DFT results

Compound, Symmetry, Case, Functional, Remark, Result
gas-phase protonolysis TS for WCl5 + PH3 → W(PH2)Cl4 + HCl, -, along the doublet reaction coordinate, ωB97X-D3(BJ), -, d(W–Cl) of the breaking bond 2.64 Å; W-Cl Mayer bond order (breaking bond) 0.48; d(H–P) of the breaking bond 1.79 Å; H-P Mayer bond order (breaking bond) 0.37; forming W–P bond length 2.52 Å; Mayer bond order (MBO) of the W–P bond being formed 0.87
amorphous InGaZnO4 (cooled at 3 K/ps), -, "In atom (neighbours O at 2.07, 2.15, 2.18, 2.19, 2.22 and 2.24 Å; nearest metal Zn at 3.02 Å; 3.31 Å from the defect) at an O vacancy with one H 4.1 Å away (charge 0; as H on metal; the missing O was bonded to 1 In, 1 Ga and 1 Zn; the metals nearest to the vacant site are In at 2.2 Å, Zn at 2.3 Å, In at 2.5 Å, Zn at 2.5 Å and Zn at 3.2 Å)", DFT (r2SCAN), a learned potential made the glass; the structure isn't a minimum in HSE06; it may ionize in a larger cell; this form is never the stable one in HSE06, atomic s spin population ρs in the PAW sphere 0.005 electrons; atomic p spin population (PAW sphere) 0.002 electrons; d contribution to the atomic spin moment inside the PAW sphere 0.000 electrons
O vacancy with added NH near the interface of nitrided SiO2 on the polar faces of 4H-SiC, -, "nitrided SiO2/4H-SiC(0001) Si-face interface 1, 0.9 Å into the amorphous SiO2", hybrid DFT (HSE06), one site in one model; the passivant doesn't stay bonded at the defect; includes a wider rearrangement of the stack; not checked against measurements, "NH-radical binding energy (bound if >0), q = 0 before and after binding 6.46 eV; binding energy (positive if bound) relative to a free NH radical (Fermi level at mid-gap of 4H-SiC) 6.46 eV; binding energy (positive if bound) relative to a free NH radical (Fermi level at the CBM of 4H-SiC) 6.46 eV"
rutile SnO2, P42/mnm, "C on O's site, net spin 0 μB at charge +4 and 1 μB at charge +3, in a metastable form at charge +3", DD-r²SCAN, "it has rearranged away from the named sites; one charge is never the lowest (negative U); the same atoms are lower as another defect; an unsure charge correction; such barriers missed their lab check, and real ones can be far lower", "Eb,p (classical, CC diagram, q = +3 before capture) 0.80 eV"
tetragonal SnO, -, "nitrogen-fluorine pair (N_O–F_O), defect charge 0, C2 point symmetry", HSE06 at r²SCAN's lattice, -, "average N–Sn bond length (4 bonds of the defect N, 72-site supercell, single k-point) 2.178 Å; average F–Sn bond length (2 bonds of the defect F, 72-site supercell, single k-point) 2.300 Å"
zinc-blende GaAs, F-43m, "vanadium (V, which isn't a vacancy) on Ga's site, in its lowest form at each charge", DD-r²SCAN, -, (0/-1) defect level above the top of the valence band 1.27 eV; pressure derivative of the (0/-1) level position above the valence-band maximum 15 meV/GPa; pressure coefficient of the energy separation from the (0/-1) level up to the CBM 99 meV/GPa
gas-phase dissociative ionization e⁻ + NbF5(NMe3) → NbF5⁺ + NMe3 + 2 e⁻, -, -, r²SCAN-D4//ωB97X-D3(BJ), not checked against measurements, thermodynamic energy threshold E_thr at 0 K 14.45 eV
rutile TiO2, -, "vacancy-gallium pair (Vac_O–Ga_Ti), charge +1, atom: O with 1 Ga at 1.89 Å and 2 Ti at 1.90 to 2.05 Å, 1.9 Å from the defect", r²SCAN ΔSCF, such values missed their lab check, ΔEB(O 1s) relative to the perfect crystal 0.29 eV; initial-state contribution to the O 1s core-level shift relative to the perfect crystal 0.10 eV; final-state term of the O 1s CLS (referenced to the defect-free bulk) 0.19 eV